At the r2SCAN+rVV10 level, Bi2YLa2 (P4/mbm, #127) shows a d(log moment)/d(log volume) of 3.39 and a bulk modulus under hydrostatic loading of 53.9 GPa. At the r²SCAN level, V6NiPd (Pm-3) shows a d(log moment)/d(log volume) of 5.96 and a bulk modulus under hydrostatic loading of 191 GPa. At the r²SCAN level, V3Se4 (C2/m, #12) shows a d(log moment)/d(log volume) of 0.53 and a bulk modulus under hydrostatic loading of 71.0 GPa. According to r²SCAN, Au2EuSi2 (I4/mmm, #139) has a d(log moment)/d(log volume) of 0.03 and a bulk modulus under hydrostatic loading of 103 GPa. According to r²SCAN, Ga2Ir3V (P4/mmm, #123) has a d(log moment)/d(log volume) of 3.73 and a bulk modulus under hydrostatic loading of 253 GPa. According to r²SCAN, FeCu3 (P4/mmm) has a d(log moment)/d(log volume) of 0.47 and a bulk modulus under hydrostatic loading of 160 GPa. At the r²SCAN level, Ba3IrO7 (P4/mbm) shows a d(log moment)/d(log volume) of -0.68 and a bulk modulus under hydrostatic loading of 81.7 GPa. According to r²SCAN, Ga3RuZr2 (P63/mmc, #194) has a d(log moment)/d(log volume) of 0.93 and a bulk modulus under hydrostatic loading of 150 GPa. At the r²SCAN level, CoFe7 (Immm, #71) shows a d(log moment)/d(log volume) of 0.51 and a bulk modulus under hydrostatic loading of 185 GPa. At the r²SCAN level, InAuBa6 (R-3, #148) shows a d(log moment)/d(log volume) of 0.40 and a bulk modulus under hydrostatic loading of 11.4 GPa. According to r2SCAN+U, SnPtCoO6 (P42nm, #102) has a d(log moment)/d(log volume) of 0.29 and a bulk modulus under hydrostatic loading of 217 GPa. At the r²SCAN level, PdCo (Cmcm, #63) shows a d(log moment)/d(log volume) of 0.23 and a bulk modulus under hydrostatic loading of 191 GPa. At the r²SCAN level, Ni2EuSb2 (I4/mmm, #139) shows a d(log moment)/d(log volume) of 0.02 and a bulk modulus under hydrostatic loading of 80.2 GPa. According to r²SCAN, V2Pd6Pt (C2/m) has a d(log moment)/d(log volume) of 2.07 and a bulk modulus under hydrostatic loading of 186 GPa. According to r²SCAN, NbGa2Sr3O9 (P-3m1, #164) has a d(log moment)/d(log volume) of 0.17 and a bulk modulus under hydrostatic loading of 170 GPa. According to r²SCAN, Ni3V2Si (R-3m, #166) has a d(log moment)/d(log volume) of 2.00 and a bulk modulus under hydrostatic loading of 198 GPa. At the r2SCAN+U level, BaGaCr2O8 (P-3) shows a d(log moment)/d(log volume) of -0.05 and a bulk modulus under hydrostatic loading of 36.3 GPa. According to r²SCAN, AlMn4Ta3 (P4/mmm, #123) has a d(log moment)/d(log volume) of 0.96 and a bulk modulus under hydrostatic loading of 173 GPa. According to r²SCAN, MgCa8Sr2 (C2/m, #12) has a d(log moment)/d(log volume) of 0.26 and a bulk modulus under hydrostatic loading of 16.5 GPa. According to r²SCAN, Rb3SrB2O6 (P-3m1, #164) has a d(log moment)/d(log volume) of 0.06 and a bulk modulus under hydrostatic loading of 31.5 GPa. According to r²SCAN, Ir4RhLa8 (R-3m, #166) has a d(log moment)/d(log volume) of -3.66 and a bulk modulus under hydrostatic loading of 40.1 GPa. According to r²SCAN, In2ZnY6 (P-62m, #189) has a d(log moment)/d(log volume) of 0.10 and a bulk modulus under hydrostatic loading of 55.4 GPa. According to r²SCAN, PtNi2Fe5 (I4/mmm, #139) has a d(log moment)/d(log volume) of 0.49 and a bulk modulus under hydrostatic loading of 189 GPa. At the r²SCAN level, Fe3NiP2 (Pmc21) shows a d(log moment)/d(log volume) of 0.63 and a bulk modulus under hydrostatic loading of 212 GPa. At the r²SCAN level, TiNaSe2 (R-3m, #166) shows a d(log moment)/d(log volume) of 0.27 and a bulk modulus under hydrostatic loading of 51.2 GPa. According to r²SCAN, Co4Ti3Mg (R-3m, #166) has a d(log moment)/d(log volume) of 2.28 and a bulk modulus under hydrostatic loading of 144 GPa. At the r2SCAN+U level, Ir2NiF9 (P321, #150) shows a d(log moment)/d(log volume) of 0.01 and a bulk modulus under hydrostatic loading of 34.0 GPa. At the r²SCAN level, CuNi2 (I4/mmm, #139) shows a d(log moment)/d(log volume) of 1.07 and a bulk modulus under hydrostatic loading of 196 GPa. At the r²SCAN level, GaVTi6 (Amm2, #38) shows a d(log moment)/d(log volume) of 1.46 and a bulk modulus under hydrostatic loading of 109 GPa. According to r2SCAN+U, Ni3Fe4(PO4)6 (P-1) has a d(log moment)/d(log volume) of 0.04 and a bulk modulus under hydrostatic loading of 115 GPa. At the r2SCAN+U level, CoCaTeO5 (C2/c, #15) shows a d(log moment)/d(log volume) of 0.02 and a bulk modulus under hydrostatic loading of 63.5 GPa. At the r²SCAN level, Sr8Ru3N8 (C2/m) shows a d(log moment)/d(log volume) of -0.01 and a bulk modulus under hydrostatic loading of 66.9 GPa.